chalcopyrite CdSiAs2 [I-42d], Mn substituting for Si, 25% Mn; PBEsol; net μ_spin per cell 3 μB; highest spin moment of any atom 3.000 μB
B2Ta3 [#127], sulfur replacing boron (S_B), 1 in 12; r²SCAN+SOC; density of states N(E) averaged over approximately E_F ± 0.4 eV 0.231 states/eV per atom
(010)-oriented H4MgSr surface [#36], 13.3 Å film; HSE06; calculated minimum direct energy gap 4.072 eV
MgO3Si post-perovskite [#63], chromium replacing magnesium (Cr_Mg), 1 in 12; N12 (remark: doubtful: it includes the strain energy of another functional's geometry); ΔE_sub 3.98 eV
Ba3O9ScTa2 [#164], fluorine replacing oxygen (F_O) (next to 2 Ta), 1 in 18; r2SCAN; lattice constant a 5.830 Å; lattice constant c 7.142 Å; mean dopant–neighbour distance over the 2 closest atoms 2.237 Å; ΔV_atom/V_atom 0.992 %
NiPPt5 [#123], zinc replacing nickel (Zn_Ni), 1 in 4; LDA; density of states N(E) averaged over approximately E_F ± 0.4 eV 1.042 states/eV per atom; highest spin moment of any atom 0.013 μB
(11-20)-oriented SbSc2Te surface [#160], 4.0 Å film; r2SCAN; surface energy per unit area 0.72 J/m^2
Hf2RuTi [#123]; BEEF-vdW; V/N 18.5 Å³ per atom
CHf2N3Ti2 [#160], neutral vacancy on the titanium sublattice (V_Ti) (next to 3 C and 3 N), 32-atom cell, from the pure elements; r2SCAN; ΔE_f 5.35 eV
Ti3Ru2Cu [P4/mmm]; r²SCAN+SOC; formation energy from the elements -0.57 eV atom⁻¹
(100)-oriented Ge2HfNi2 surface [#139], 5.7 Å film; r2SCAN; work function φ 4.59 eV
Sc2Se3 [R-3], neutral Sc interstitial, 40-atom cell, Sc-rich; LDA (remark: doubtful: it includes the strain energy of another functional's geometry); ΔE_f -2.19 eV
AuHgS [#12]; GW (G₀W₀@r²SCAN); calculated energy band gap 1.35 eV
BaSr5O6 [C2/m], (010) surface, 5.5 Å film; SG4; IP 2.61 eV
(110)-oriented Rh4Sc surface [#87], 4.3 Å film; rev-vdW-DF2; work function φ 4.85 eV
CHf4N [#109]; HSE12s; density of states N(E) averaged over approximately E_F ± 0.4 eV 0.371 states/eV per atom
(001)-oriented CsSe3Te surface [#14], 19.6 Å film; r²SCAN+D3(BJ); IP 3.91 eV
(001)-oriented Cl4Cs2O2Pu surface [#12], 11.8 Å film; PBEsol; IP 5.60 eV
Ca3Cu2O5 [Immm], (010) surface, 3.8 Å film; r2SCAN; mean nearest-neighbour distance 2.009 Å; height difference between the highest and lowest nuclei in the film 2.488 Å; minimum distance between any two atoms 1.879 Å
CaGePd2Si [#107], gallium replacing silicon (Ga_Si), 1 in 5; HSE06; ΔE_sub 0.06 eV
Cd3HgS3Te [P1]; HSE06; V/N 27.9 Å³ per atom
B2Fe5Si [#140], aluminum replacing boron (Al_B), 1 in 8; OFR2; density of states N(E) averaged over approximately E_F ± 0.4 eV 0.727 states/eV per atom; degree of spin polarisation around E_F -40.96 %; highest spin moment of any atom 2.330 μB
(110)-oriented ordered Ta0.625Nb0.375 surface [#123], 4.6 Å film; r2SCAN (remark: doubtful); density of states N(E) averaged over approximately E_F ± 0.2 eV 1.171 states/eV per atom
Ga4Mg7 [#187]; PBEsol; density of states N(E) averaged over approximately E_F ± 0.4 eV 0.324 states/eV per atom